{"formula": "Cu1 Mg14 Mn1 O16", "sg": "P4/mmm", "xc": "PBEsol", "net spin moment [μ_B/atom]": 0.1}
{"formula": "Co1 Zn1", "sg": "P6̄m2", "case": "+2.25% biaxial strain in the (0001) plane, other dimensions held", "xc": "CHGNet 0.3.0 (machine-learned potential)", "remark": "without LO-TO splitting", "top zone-centre optical mode [cm⁻¹]": 240}
{"formula": "magnesium tantalate", "sg": "P4̄2₁m", "xc": "r2SCAN", "remark": "doubtful: it includes the strain energy of another functional's geometry", "energy difference ΔE with respect to the P42/mnm ordered configuration [meV per atom]": 21.48}
{"formula": "Cu1 O2 Sn1", "case": "freestanding sheet, +2.25% biaxial strain in its plane", "xc": "PET-OMAD-S (machine-learned potential)", "strain-induced change in total energy [meV per atom]": 11.42, "average in-plane stress (tensile positive) [N/m]": 2.149}